Calculated properties

compound, space group, functional, bulk modulus [GPa]
C8H10BaN4O8, "P-1, No. 2", r²SCAN+rVV10, 36